Simulation summary

With r2SCAN+rVV10, we obtain for the band of the antisymmetric Ge-H stretch of GeH2 bonded to Ge (one mode per cell) at the reacting site after the step Ge2H6(g) → Ge2H5* + H* (at neighbouring atoms of two dimers in one row (bare Si and bare Si)) on bare Si(001)-2×1 (cell covering 2.4 square nanometres) (remark: not checked against measurements; the product may have lower forms) an IR intensity per cell with the field normal to the surface of 0.8 km/mol.

Calculations on N3≡Si• + NH2 near the polar-face Si3N4/GaN interface (amorphous Si3N4 on GaN(000-1) (N face), interface no. 2, 5.1 Å from the interface into the Si3N4) with HSE06 (remark: one site in one model) yield a net spin magnetic moment in charge state 0 of 0.00 Bohr magnetons.

Calculations on an In atom (neighbours O at 2.08, 2.09, 2.14 and 2.19 Å; H at 1.83 Å; nearest metal In at 3.29 Å; 1.83 Å from the defect) at two interstitial H from a split H2 (charge 0; as one H on metal and a hydroxyl; the metals nearest to either H are In at 1.8 Å, Ga at 2.6 Å, In at 2.7 Å, In at 2.7 Å and In at 2.8 Å) in a-InGaO (In:Ga = 2:1) with HSE06 ΔSCF on r2SCAN geometries (remark: not checked against measurements; a learned potential made the glass) yield an indium 3d core-level binding energy minus its mean value in the film without defects of -0.10 eV.

Calculations on the recoil ejection of ZrF from the surface of (-111) facet of monoclinic ZrO2, bare before replacement of O by 2 F at 6.8 nm⁻² (Zr at z_top − 2.95 Å (z_top = highest atom), ZrF kicked as one unit along the outward normal with its shared ligands, bonded to the surface via 4 Zr-O, 3 Zr-F and 1 F-Zr, A = 1.33 nm², T = 0 K) with r2SCAN yield a mean Bader charge on the bonded F neighbors before the kick of -0.79 e, a mean Bader charge on the bonded O neighbors before the kick of -1.32 e and a mean Bader charge on the bonded Zr neighbors before the kick of 2.77 e.

With DD-r2SCAN, we obtain for the (V_N + H_i) complex in β-silicon nitride (P6_3/m) (N site type: 3 × Si at mean 1.73 Å, spin polarization 1 μB at q = +1 and 0 μB at q = 0, metastable minimum used for q = +1) (remark: one charge is never the lowest (negative U); such barriers missed their lab check, and real ones can be far lower) a ΔE_b for e⁻ capture (Marcus), initial charge state +1 of 2.27 eV, a ΔE_b for hole capture, q = 0 (classical, from potential energy curves along the configuration coordinate) of 0.00 eV and a hole capture barrier from Marcus theory (initial charge state 0) of 0.01 eV.

With HSE06, we obtain for Al on Hf's site next to Nb on Hf's site in monoclinic HfO2 (P21/c) (charge -1, spin 1/2, about C1 symmetry, nucleus: Hf with 7 O at 2.03 to 2.25 Å, 3.38 Å from the atom with the most spin) (remark: hardly checked against measurements for such a metal; the isotropic part lacks core polarization) a ¹⁷⁷Hf HFC principal value A_ii (lowest in magnitude) of 20.4 MHz, a principal component of A(¹⁷⁷Hf) with the second-largest magnitude of 21.3 MHz and a ¹⁷⁷Hf A-tensor eigenvalue of largest magnitude of 22.3 MHz.

With HSE06, we obtain for Mo on Zn's site in wurtzite ZnO (P63mc) (charge +2, spin 1, about C3v symmetry, nucleus: O with 1 Mo at 1.91 Å and 3 Zn at 2.05 to 2.13 Å, 1.91 Å from the atom with the most spin, mean of 3 alike) a ¹⁷O Fermi contact term of 0.33 MHz, an anisotropic ¹⁷O hyperfine coupling constant b (A∥ = a + 2b) of -5.45 MHz, a ¹⁷O C_Q of 2.64 MHz, a nuclear quadrupole coupling asymmetry η of 0.06, a Voronoi spin population of the atom of 0.063 electrons and an integrated p spin density inside the atomic PAW sphere of 0.019 electrons.

With r2SCAN-D4//ωB97X-D3(BJ), we obtain for the reactant complex of the gas-phase ligand exchange MoH2(EtCp)2 + AlH3 → MoH3(EtCp) + AlH2(EtCp) (S = 0) (remark: not checked against measurements) a H − H(separated reactants) at 298 K of -104.9 kJ mol⁻¹.

Calculations on Ti substituting for W at the coincidence interface of tetragonal WSi2(110) with Ta-terminated WC-type TaN(0001) (one solute atom per 0.71 nm², matched at 4:9 surface cells, rotated by 0.2°, TaN strained by 3.1% and 2.3%) with PBEsol (remark: the same calculation in r2SCAN missed its lab check; an idealized interface, with no sites tried inside the TaN; the conductor would break within itself first) yield a ΔW_sep per solute atom (Rice-Wang), solute on the WSi2 fracture surface, negative for embrittlement of -0.44 eV.

Calculations on polar orthorhombic (Pca21) ZrO2 with Sr on 3.12% of the cation sites and Ta on 6.25% of the cation sites (stress-free, one quasi-random Zr29Ta2SrO64 cell, uniform polarization reversal with the polar and spacer layers swapping roles) with r2SCAN (remark: the same calculation in r2SCAN+rVV10 missed its lab check; real films switch at far lower fields) yield a theoretical intrinsic coercivity from the steepest slope of the polarization-reversal path, forward of 8.9 MV/cm and an intrinsic coercive field from the maximum slope of the switching path, backward of 8.8 MV/cm.

With r2SCAN + harmonic transition-state theory, we obtain for a V_O centre in the near-interface region of Al2O3 on cation-terminated In0.5Ga0.5As(001) (2.0 Å into the amorphous Al2O3 from interface 1, the upper cation-terminated (001) face of In0.5Ga0.5As against Al2O3, total charge 0, reaction: the O vacancy + H2 → 2 H on its cations) (remark: one path at one site in one model; only H's modes are counted; no tunnelling; not checked against measurements) a forward kinetic isotope effect, k_H/k_D, at 125 °C of 1.9, a forward kinetic isotope effect, k_H/k_D, at 400 °C of 1.9, a k_r,H/k_r,D at 125 °C of 1.6 and a k_r,H/k_r,D at 400 °C of 1.5.

Calculations on Hf diffusion via vacancies in cubic nickel monoaluminide (Pm-3m) (from substitutional Hf on the Ni sublattice plus an Ni vacancy, the most stable pair having Hf on an Al site) with PBEsol on r2SCAN geometries (remark: not checked against measurements; an upper bound; activation energies built on it missed their lab check) yield a migration barrier in all three dimensions of 2.61 eV and a highest saddle-point energy for solute jumps, relative to the most stable solute–vacancy pair of 1.11 eV.

Calculations on the reaction SiH2Cl2* → SiHCl2* + H* on Si-terminated PtSi(011) (axes b < a < c) precovered with 17.7 Pt per nm² (1.58 nm² of surface per periodic cell) with rev-vdW-DF2 (remark: this method missed its lab check on clean surfaces' barriers; an adsorbed state may be short-lived) yield an E_a of the reverse step, with the products adsorbed apart as the reference of 1.31 eV.

With detailed balance with unit sticking on optB88-vdW//rev-vdW-DF2, we obtain for Al(MeCp)(CH3)2 adsorbed on Al-terminated D023-ZrAl3(110) (remark: the same calculation in rev-vdW-DF2 missed its lab check on binding energies; some starts fell apart, so it may be short-lived) a log10(k_d/s⁻¹) for desorption at 200 °C of 3.5, a log10(k_d/s⁻¹) for desorption at 300 °C of 6.3 and a log10(k_d/s⁻¹) for desorption at 400 °C of 8.2.

Calculations on gaseous In(CH2CHCH2)(CH3)2 with ωB97X-D3(BJ) yield an electric dipole magnitude of 0.64 D.

With LAK on r2SCAN geometries, we obtain for a Ga atom (bonded to 5 O at 1.81 to 2.09 Å) in a-InGaO (In:Ga = 1:1) (quenched structure 8, no defects) (remark: such values missed their lab check; a learned potential made the glass) a C_Q(⁷¹Ga) of -15.5 MHz.